Computed values

When RuO(acac) adsorbed on Ru(10-11) (acac: acetylacetonate) is calculated with rev-vdW-DF2, the minimum Ru-Ru bond length between adsorbate and surface is 2.46 Å, the d_min(C–Ru), adsorbate C to surface Ru is 2.15 Å, the d_min(O–Ru), adsorbate O to surface Ru is 2.04 Å, the r_max(C–C), adsorbate-internal bonds is 1.51 Å, the maximum Ru-O bond length within the adsorbate is 2.13 Å and the maximum C-O bond length within the adsorbate is 1.38 Å.